{"formula": "CuTi2O5", "sg": "Cmcm", "xc": "r²SCAN+U", "remark": "the magnetic order is undecided", "maximum magnetic moment on an individual atom [Bohr magnetons]": 0.69, "net magnetization [T]": 0.13, "FM stabilisation energy against the most favourable competing order [meV per magnetic atom]": 0.0}
{"formula": "DyKSiO4", "sg": "Pnma", "xc": "DFT (r2SCAN)", "K_0 [GPa]": 110}
{"formula": "NbKN2", "sg": "P41212", "xc": "LAK", "formation energy from the elements [eV per atom]": -1.07}
{"formula": "Ir2Co (10-11) surface", "sg": "P63/mmc", "xc": "DFT-LDA", "specific surface energy [J m-2]": 3.08}